Calculations on Ba2 Br2 Ca1 O2 (space group I4/mmm) with r2SCAN meta-GGA yield a volume of 24.2 Å³ per atom.
With HSE06 hybrid DFT, we obtain for Be1 Li1 N4 P1 Sn1 (space group Pc) a calculated band gap of 4.16 eV.